* monoclinic Ag2BiGeO5 [P2_1/c, #14]: r²SCAN+rVV10 volume per atom 15 A^3/atom
* orthorhombic Mn3FePt2 [Cmmm, #65]: r²SCAN largest local moment 3.94 μB, net magnetization 0.00 T, abs(P(EF)) 0.00 %, energy change from FM to the most stable non-FM ordering -123 meV per magnetic atom
* tetragonal W4Tc [P4_2/mmc, #131], (100) facet: r²SCAN surface energy 3.4 J/m2
* Mn2Au2O5 [C2/m]: r²SCAN+U enthalpy of formation -1.2 eV/atom
* hexagonal SrY2BiSe6 [P6_3/mcm, #193]: r²SCAN enthalpy of formation -1.6 eV/atom
* ZrRuO4 [P21/c]: r²SCAN computed lowest direct bandgap 0.37 eV
* SrCa2RuH8 [P-3m1]: r²SCAN mass loss as H2 in the first decomposition step 0.73 %
* rhombohedral ordered Sc0.6In0.4N [R-3m, #166]: r²SCAN volume per atom 12 A^3/atom
* Cs5AuSn4 [I-4], (101) surface: r²SCAN (remark: may be polar) surface energy 0.2 J/m2
* triclinic Cu3InO3 [P-1, #2]: r²SCAN+rVV10 enthalpy of formation -0.9 eV/atom
* V3W2C3 [I4/mmm], (110) surface: PBEsol surface energy 2.1 J/m2
* tetragonal Ta2MoC2 [P4/nmm, #129]: r²SCAN volume per atom 12 A^3/atom
* CaBi2O4 [C2/m]: r²SCAN+rVV10 bulk elastic modulus 56 GPa
* MoS4 [Pm]: r²SCAN+rVV10 density 3.17 g/cm³, formation energy with respect to competing phases 26 meV per atom, cohesive energy of the solid 4.23 eV/atom
* trigonal Fe3Ni3Sb4 [P-3m1, #164]: r²SCAN+rVV10 enthalpy of formation -0.1 eV/atom
* triclinic K8Pb2O7(O2) [P1, #1]: r²SCAN bulk elastic modulus 30 GPa